Relaxed structures from a DFT study of Zn on Al's site at the P core of the 30° Shockley partial in AlP (F-43m)

They can include metastable forms and reference structures, such as a clean host or a free molecule. Learned potentials proposed many of the starting structures, and made any amorphous part.

The defect in the dipole's cell (Al287P288Zn, charge -1), relaxed in r2SCAN:
576
Lattice="20.7067 -18.9869 0.9243 19.6401 18.9869 -0.847 0 0 15.4947" pbc="T T T"
P 12.065 9.082 -0.366
Al 27.743 9.872 -0.304
P 16.597 5.918 -0.203
P 23.321 5.913 -0.172
Al 18.837 6.7 -0.17
Al 25.55 6.699 -0.226
P 18.815 9.072 -0.183
P 25.52 9.068 -0.228
Al 14.318 9.863 -0.25
Al 21.052 9.858 -0.178
P 14.346 12.241 -0.224
Al 23.287 13.018 -0.171
Al 23.387 3.543 -0.118
P 21.055 12.229 -0.142
Al 16.595 13.028 -0.15
P 16.66 15.401 -0.062
P 23.31 15.388 -0.095
Al 14.66 0.386 0.04
Al 21.276 0.384 0.024
Al 18.911 16.206 -0.04
P 12.52 -0.456 0.123
Al 25.948 -2.759 0.214
Al 12.561 -2.795 0.281
P 28.296 -6.703 0.368
P 30.562 -3.471 0.359
Al 10.361 -6.069 0.452
Al 30.542 -5.867 0.456
P 10.401 -3.75 0.462
P 8.102 -6.762 0.574
Al 5.888 -2.791 0.685
Al 32.832 -2.722 0.793
P 5.917 -0.411 0.832
Al 3.769 0.428 0.931
P 39.809 -0.406 1.028
Al 37.589 0.394 1.09
P 33.004 -0.366 1.178
P 4.086 2.785 1.162
Al 6.369 3.547 1.221
P 6.42 5.923 1.325
Al 33.313 3.615 1.416
P 33.352 5.978 1.455
Al 8.683 6.686 1.493
Al 10.942 9.898 1.549
P 9.243 -0.596 1.626
P 11.024 2.707 1.594
P 31.086 2.92 1.569
P 13.211 5.913 1.641
Al 28.884 6.76 1.599
P 28.869 9.118 1.617
Al 13.26 3.535 1.706
P 26.673 5.925 1.705
Al 15.458 6.7 1.72
P 15.447 9.075 1.699
Al 24.403 9.855 1.717
P 24.398 12.224 1.749
P 29.004 -0.418 1.846
P 17.793 2.758 1.818
P 24.511 2.757 1.824
Al 20.027 3.543 1.832
Al 26.732 3.552 1.758
P 19.965 5.914 1.774
Al 22.199 6.699 1.764
P 22.171 9.07 1.755
Al 17.692 9.861 1.752
P 17.709 12.235 1.788
Al 19.949 13.027 1.805
Al 24.646 0.387 1.933
P 20.002 15.4 1.89
Al 22.24 16.205 1.867
P 15.726 -0.4 2.025
P 22.423 -0.407 1.964
Al 11.364 0.369 1.958
Al 17.94 0.392 1.98
P 18.092 -16.217 2.129
Al 20.326 -15.417 2.09
P 20.327 -3.56 2.1
Al 15.847 -2.766 2.133
Al 22.561 -2.773 2.104
P 20.392 -13.044 2.166
Al 22.634 -12.256 2.174
Al 15.939 -12.237 2.225
P 15.942 -9.869 2.249
P 22.656 -9.882 2.201
Al 18.174 -9.084 2.204
Al 24.902 -9.096 2.242
P 18.152 -6.715 2.187
P 24.893 -6.722 2.214
Al 20.385 -5.929 2.169
P 13.636 -3.581 2.235
P 27.096 -3.557 2.189
Al 29.336 -2.732 2.226
Al 31.063 0.645 2.17
Al 13.677 -5.944 2.272
Al 27.138 -5.927 2.281
Al 9.229 -2.891 2.31
P 29.408 -9.908 2.379
Al 11.469 -9.108 2.379
P 11.455 -6.749 2.412
P 31.668 -6.696 2.423
Al 6.984 -5.977 2.52
Al 33.929 -5.937 2.627
P 7 -3.616 2.574
Al 7.248 0.387 2.632
P 33.983 -3.564 2.713
Al 36.252 -2.781 2.806
P 2.741 -0.406 2.878
Al 0.533 0.403 2.929
P 36.465 -0.413 3.004
Al 34.244 0.365 3.103
P 7.541 2.715 3.147
P 34.391 2.757 3.319
Al 32.239 6.746 3.413
Al 9.829 3.455 3.466
Al 30.032 3.678 3.542
P 9.817 5.855 3.459
P 29.993 6.028 3.53
P 12.065 9.078 3.508
Al 12.063 6.687 3.556
Al 25.554 6.711 3.645
P 25.526 9.081 3.644
Al 14.316 9.866 3.625
Al 27.752 9.885 3.567
P 14.402 2.749 3.688
P 27.854 2.759 3.686
Al 16.65 3.537 3.738
P 16.592 5.911 3.672
P 23.325 5.918 3.699
Al 18.835 6.697 3.704
P 18.816 9.071 3.691
Al 21.055 9.861 3.696
P 14.338 12.245 3.652
P 21.067 12.236 3.731
Al 16.588 13.028 3.727
Al 23.303 13.029 3.702
Al 27.965 0.371 3.818
P 21.162 2.756 3.777
Al 23.387 3.547 3.753
P 16.643 15.401 3.819
P 23.358 15.407 3.775
Al 18.892 16.203 3.837
P 19.09 -0.405 3.909
P 25.741 -0.406 3.899
Al 14.532 0.386 3.924
Al 21.304 0.388 3.891
P 21.431 -16.21 4.022
Al 23.681 -15.414 4.03
Al 19.203 -2.772 4.031
P 12.273 -0.411 4.042
Al 16.974 -15.424 4.078
P 17.04 -13.047 4.147
P 23.752 -13.041 4.115
Al 19.273 -12.253 4.11
P 19.29 -9.879 4.138
Al 21.528 -9.091 4.134
P 21.513 -6.719 4.114
Al 17.033 -5.932 4.127
Al 23.755 -5.934 4.137
P 16.981 -3.566 4.064
P 23.7 -3.565 4.062
Al 25.939 -2.766 4.095
Al 26.004 -12.258 4.176
P 26.035 -9.878 4.192
Al 14.828 -9.094 4.2
P 14.809 -6.731 4.192
P 28.299 -6.698 4.242
P 30.574 -3.46 4.229
Al 12.494 -2.774 4.151
P 12.602 -9.886 4.286
Al 28.287 -9.087 4.292
Al 10.31 -5.917 4.333
Al 30.545 -5.861 4.328
P 10.259 -3.515 4.349
P 8.096 -6.737 4.447
Al 5.961 -2.79 4.553
Al 32.867 -2.75 4.656
P 6.222 -0.414 4.651
Al 3.961 0.394 4.773
Al 31.127 0.644 4.763
P 39.746 -0.407 4.915
Al 37.532 0.397 4.98
P 4.119 2.766 5.027
P 33.195 -0.428 5.073
Al 6.387 3.539 5.081
P 6.429 5.917 5.186
Al 33.337 3.62 5.282
P 33.36 5.982 5.333
Al 8.687 6.684 5.362
Al 10.942 9.899 5.421
P 10.982 2.683 5.501
P 31.129 2.901 5.457
P 13.201 5.897 5.521
Al 28.879 6.768 5.481
P 28.868 9.124 5.492
Al 13.243 3.515 5.599
Al 26.723 3.556 5.609
P 19.967 5.913 5.646
P 26.669 5.929 5.575
Al 15.452 6.692 5.595
Al 22.201 6.698 5.636
P 15.444 9.069 5.571
P 22.17 9.068 5.629
Al 17.69 9.858 5.625
Al 24.403 9.852 5.591
P 24.394 12.22 5.628
P 17.801 2.758 5.691
P 24.503 2.758 5.694
Al 20.034 3.543 5.704
P 17.711 12.232 5.658
Al 19.951 13.027 5.674
Al 22.246 16.21 5.726
P 15.739 -0.407 5.833
P 22.405 -0.41 5.848
P 29.183 -0.354 5.752
Al 17.953 0.391 5.819
Al 24.619 0.388 5.817
P 20.008 15.401 5.753
P 18.077 -16.215 6.003
Al 20.314 -15.415 5.966
P 20.387 -13.042 6.041
Al 22.628 -12.247 6.049
Al 20.386 -5.931 6.047
P 20.326 -3.562 5.982
Al 15.852 -2.774 5.987
Al 22.559 -2.775 5.981
Al 15.945 -12.235 6.1
P 15.945 -9.869 6.13
P 22.656 -9.874 6.075
Al 18.176 -9.085 6.081
Al 24.903 -9.088 6.118
P 18.152 -6.716 6.068
P 24.901 -6.712 6.088
Al 13.681 -5.949 6.127
P 13.637 -3.583 6.063
P 27.12 -3.535 6.06
Al 29.366 -2.696 6.099
Al 11.239 0.37 6.058
P 29.41 -9.911 6.249
Al 11.47 -9.112 6.221
P 11.458 -6.754 6.218
Al 27.147 -5.912 6.154
P 31.666 -6.696 6.297
Al 6.98 -5.988 6.407
Al 9.202 -2.892 6.411
Al 33.925 -5.936 6.51
P 6.978 -3.628 6.487
P 33.972 -3.563 6.61
Al 36.239 -2.775 6.691
P 2.773 -0.398 6.678
Al 7.121 0.416 6.721
Al 0.555 0.403 6.756
P 36.428 -0.405 6.918
Al 34.208 0.414 7.039
P 7.506 2.754 7.043
P 9.209 -0.583 7.088
P 34.396 2.786 7.205
P 9.81 5.869 7.335
Al 32.233 6.757 7.285
Al 9.81 3.475 7.372
Al 30.009 3.636 7.392
P 29.998 5.999 7.394
Al 12.06 6.692 7.434
P 12.065 9.082 7.381
Al 27.744 9.872 7.444
P 27.824 2.781 7.55
P 16.599 5.921 7.545
Al 25.551 6.7 7.521
P 25.52 9.069 7.519
Al 14.319 9.863 7.499
P 14.346 12.24 7.523
Al 27.985 0.417 7.636
P 14.428 2.755 7.562
Al 23.389 3.543 7.63
Al 16.664 3.551 7.611
P 23.321 5.913 7.575
Al 18.84 6.702 7.577
P 18.816 9.073 7.565
Al 21.053 9.859 7.57
P 21.056 12.23 7.605
Al 16.595 13.027 7.598
Al 23.289 13.019 7.577
P 25.767 -0.397 7.748
P 21.16 2.754 7.654
P 16.661 15.4 7.686
P 23.311 15.39 7.652
Al 18.911 16.206 7.707
P 19.056 -0.401 7.787
Al 14.694 0.397 7.781
Al 21.281 0.384 7.771
P 21.438 -16.211 7.886
Al 23.689 -15.416 7.891
P 16.963 -3.559 7.939
P 23.708 -3.56 7.934
Al 19.19 -2.769 7.905
P 12.531 -0.446 7.861
Al 16.981 -15.418 7.961
P 17.043 -13.042 8.025
P 23.754 -13.043 7.979
Al 19.275 -12.251 7.988
Al 26.009 -12.267 8.044
P 19.294 -9.878 8.014
Al 21.531 -9.089 8.01
P 21.518 -6.718 7.989
Al 17.022 -5.928 8.002
Al 23.759 -5.93 8.011
Al 12.561 -2.818 8.023
Al 25.948 -2.759 7.962
P 26.035 -9.886 8.063
Al 14.818 -9.087 8.073
P 14.793 -6.72 8.066
P 28.295 -6.702 8.114
P 30.561 -3.471 8.107
P 12.583 -9.862 8.161
Al 28.286 -9.09 8.163
Al 10.363 -6.074 8.201
Al 30.541 -5.866 8.203
P 10.399 -3.751 8.209
P 8.103 -6.76 8.322
Al 5.888 -2.791 8.436
Al 32.832 -2.722 8.54
P 5.938 -0.409 8.574
Al 3.78 0.428 8.675
P 39.81 -0.406 8.776
Al 37.59 0.394 8.838
P 33.004 -0.366 8.926
P 4.089 2.785 8.909
Al 6.37 3.55 8.978
P 6.421 5.926 9.07
Al 33.313 3.615 9.164
P 33.352 5.978 9.204
Al 8.683 6.691 9.242
P 31.086 2.92 9.317
Al 28.884 6.761 9.346
Al 10.942 9.9 9.297
P 9.264 -0.589 9.363
P 11.027 2.709 9.352
P 13.213 5.916 9.392
P 15.448 9.077 9.447
P 28.87 9.12 9.365
Al 13.265 3.539 9.469
Al 26.732 3.552 9.506
P 19.966 5.915 9.521
P 26.674 5.926 9.452
Al 15.46 6.702 9.471
Al 22.2 6.7 9.512
P 22.172 9.071 9.503
Al 17.693 9.862 9.5
Al 24.405 9.857 9.465
P 17.71 12.236 9.536
P 24.4 12.226 9.497
P 29.004 -0.418 9.594
P 17.796 2.759 9.569
P 24.511 2.757 9.571
Al 20.03 3.544 9.58
Al 19.95 13.028 9.553
P 20.004 15.401 9.637
Al 22.242 16.206 9.616
P 22.423 -0.407 9.713
Al 11.384 0.373 9.74
Al 17.942 0.392 9.723
Al 24.646 0.388 9.681
Al 20.326 -15.417 9.838
P 20.327 -3.56 9.85
P 15.728 -0.398 9.769
P 18.092 -16.217 9.876
P 20.392 -13.044 9.914
Al 22.634 -12.256 9.923
P 22.656 -9.882 9.949
P 18.152 -6.715 9.936
Al 20.386 -5.928 9.918
P 27.096 -3.557 9.937
Al 15.848 -2.766 9.878
Al 22.561 -2.773 9.852
Al 31.063 0.645 9.918
Al 15.939 -12.237 9.973
P 15.943 -9.869 9.998
Al 18.174 -9.084 9.952
Al 24.902 -9.096 9.991
P 24.893 -6.722 9.962
Al 13.677 -5.942 10.016
Al 27.138 -5.927 10.029
P 13.636 -3.578 9.978
Al 29.336 -2.732 9.974
P 29.408 -9.904 10.123
Al 11.469 -9.104 10.128
Al 9.234 -2.89 10.066
P 11.455 -6.744 10.163
P 31.669 -6.695 10.17
Al 6.986 -5.975 10.27
P 7.003 -3.612 10.322
Al 33.929 -5.937 10.374
Al 7.257 0.399 10.384
P 33.983 -3.563 10.46
Al 36.252 -2.781 10.553
P 2.75 -0.405 10.622
Al 0.54 0.403 10.675
P 36.465 -0.413 10.751
Al 34.244 0.365 10.85
P 7.552 2.723 10.893
P 34.392 2.757 11.066
Al 9.848 3.467 11.247
P 9.816 5.868 11.198
Al 32.239 6.748 11.16
Al 30.032 3.679 11.29
P 29.993 6.029 11.277
Al 12.063 6.692 11.309
P 12.067 9.083 11.255
Al 27.753 9.889 11.314
P 14.403 2.751 11.441
P 27.854 2.759 11.433
P 16.594 5.913 11.42
P 23.326 5.918 11.447
Al 25.554 6.712 11.392
P 18.818 9.072 11.438
P 25.527 9.082 11.392
Al 14.317 9.869 11.373
Al 21.056 9.862 11.444
P 14.339 12.247 11.399
P 21.162 2.756 11.525
Al 16.645 3.538 11.488
Al 23.387 3.547 11.5
Al 18.835 6.699 11.452
P 21.068 12.237 11.478
Al 16.589 13.029 11.474
Al 23.304 13.03 11.45
P 23.361 15.408 11.523
P 25.74 -0.406 11.647
Al 21.299 0.387 11.638
Al 27.964 0.372 11.566
P 16.644 15.402 11.567
Al 18.893 16.204 11.584
P 19.084 -0.403 11.657
Al 14.513 0.38 11.667
P 21.433 -16.21 11.769
Al 16.974 -15.424 11.826
Al 23.683 -15.415 11.779
P 16.977 -3.562 11.812
P 23.699 -3.564 11.81
Al 19.199 -2.77 11.778
Al 25.939 -2.766 11.843
P 12.286 -0.4 11.783
P 17.04 -13.046 11.895
P 23.753 -13.042 11.862
Al 19.273 -12.253 11.859
Al 26.007 -12.259 11.925
P 19.29 -9.879 11.887
P 26.036 -9.879 11.939
Al 14.827 -9.089 11.947
Al 21.528 -9.091 11.882
P 14.806 -6.726 11.939
P 21.513 -6.719 11.863
Al 17.03 -5.929 11.874
Al 23.754 -5.934 11.885
Al 12.492 -2.739 11.891
P 12.602 -9.884 12.033
Al 28.288 -9.087 12.04
P 28.299 -6.698 11.988
P 30.574 -3.46 11.976
Al 10.309 -5.9 12.084
Al 30.546 -5.86 12.075
P 10.259 -3.499 12.106
P 8.098 -6.734 12.195
Al 5.965 -2.789 12.306
Al 32.867 -2.749 12.403
P 6.231 -0.414 12.399
Al 3.97 0.394 12.521
Al 31.127 0.645 12.51
P 39.748 -0.407 12.659
Al 37.533 0.397 12.726
P 33.194 -0.427 12.82
P 4.121 2.765 12.773
Al 6.391 3.533 12.832
P 6.432 5.915 12.933
Al 33.337 3.621 13.029
P 33.36 5.982 13.08
Al 8.691 6.685 13.11
P 10.976 2.688 13.227
P 31.129 2.901 13.204
Al 28.879 6.769 13.228
P 28.867 9.125 13.239
Al 10.942 9.9 13.169
Al 13.206 3.512 13.339
P 13.206 5.901 13.267
P 26.669 5.929 13.322
Al 15.451 6.695 13.342
P 15.447 9.072 13.318
Al 24.402 9.851 13.339
P 17.798 2.758 13.439
P 24.503 2.758 13.441
Al 26.723 3.556 13.357
P 19.966 5.913 13.394
Al 22.2 6.697 13.384
P 22.17 9.067 13.376
Al 17.691 9.859 13.372
P 17.712 12.234 13.405
P 24.392 12.218 13.376
Al 19.952 13.028 13.422
P 29.183 -0.355 13.499
Al 20.03 3.542 13.452
P 20.009 15.401 13.5
Al 22.247 16.21 13.474
P 15.73 -0.402 13.583
P 22.402 -0.41 13.595
Al 17.941 0.39 13.568
Al 24.617 0.388 13.565
Al 20.315 -15.416 13.713
P 20.323 -3.561 13.729
Al 15.84 -2.766 13.735
Al 22.556 -2.775 13.729
P 18.078 -16.215 13.75
P 20.388 -13.042 13.788
Al 15.944 -12.233 13.847
Al 22.63 -12.248 13.796
P 22.657 -9.875 13.822
Al 18.175 -9.082 13.829
P 18.15 -6.714 13.815
P 24.901 -6.713 13.835
Al 20.383 -5.929 13.794
P 13.628 -3.574 13.807
P 27.12 -3.536 13.807
Al 29.366 -2.696 13.847
Zn 11.229 0.375 13.802
P 15.944 -9.866 13.877
Al 24.904 -9.089 13.866
Al 13.677 -5.936 13.873
Al 27.148 -5.913 13.902
P 29.41 -9.909 13.996
Al 11.469 -9.107 13.968
P 11.457 -6.75 13.965
P 31.666 -6.695 14.044
Al 6.979 -5.987 14.155
P 6.979 -3.633 14.235
Al 9.195 -2.857 14.176
Al 33.925 -5.935 14.258
P 33.972 -3.562 14.358
Al 36.24 -2.775 14.438
P 2.772 -0.398 14.423
Al 0.555 0.403 14.501
Al 7.132 0.4 14.485
P 36.428 -0.405 14.664
Al 34.208 0.414 14.785
P 7.504 2.747 14.791
P 9.205 -0.575 14.856
P 34.396 2.786 14.952
Al 32.233 6.758 15.032
Al 9.817 3.468 15.08
Al 30.008 3.636 15.139
P 9.807 5.87 15.085
P 29.998 5.999 15.142
Al 12.057 6.691 15.175
P 14.418 2.75 15.299
P 27.824 2.781 15.297
Al 27.985 0.416 15.383
P 21.159 2.753 15.401
Al 16.649 3.547 15.355
P 19.051 -0.401 15.535
P 25.766 -0.397 15.494
P 21.438 -16.211 15.633
Al 23.69 -15.417 15.637
Al 16.982 -15.418 15.707
P 23.756 -13.044 15.726
Al 19.276 -12.25 15.734
P 21.517 -6.718 15.736
Al 17.019 -5.925 15.749
P 16.958 -3.556 15.686
P 23.707 -3.56 15.681
Al 19.185 -2.768 15.652
P 17.044 -13.042 15.771
Al 26.012 -12.269 15.789
P 19.294 -9.877 15.76
P 26.037 -9.887 15.811
Al 14.816 -9.083 15.82
Al 21.531 -9.089 15.757
P 14.789 -6.715 15.813
Al 23.758 -5.93 15.758
P 12.583 -9.861 15.906
Al 28.287 -9.093 15.912
